First-principles data

Calculations on Ca2Pd3O8 (space group R-3m) with r2SCAN meta-GGA yield a square root of the c-axis mean-square displacement (MSD) of Ca at 298 K of 0.080 Å, an rms displacement of Ca perpendicular to c at 298 K of 0.076 Å, a square root of the c-axis mean-square displacement (MSD) of Pd at 298 K of 0.070 Å, an rms displacement of Pd perpendicular to c at 298 K of 0.057 Å, a square root of the c-axis mean-square displacement (MSD) of O at 298 K of 0.083 Å and an rms displacement of O perpendicular to c at 298 K of 0.077 Å.